Simulation summary

When a 2D sheet of molybdenum sulfide MoS2 (under an in-plane biaxial strain of +1.5%) is calculated with REBO (force field), the energy difference ΔE with respect to the unstrained lattice is 7.930 meV atom⁻¹ and the avg. in-plane σ_2D (tension > 0) is 2.842 N/m.
When CoPt3Ge4 in Pm (+1.5% biaxial strain in the (001) plane) is calculated with DFT-PBE, the energy difference ΔE with respect to the unstrained lattice is 4.789 meV atom⁻¹ and the avg. in-plane stress (+ = tension) is 3.306 GPa.